Simulation summary

Crystal	Symmetry	Functional	Magnetic moment [μB per atom]
Sn2S3	R-3m, No. 166	vdW-DF-cx	0.00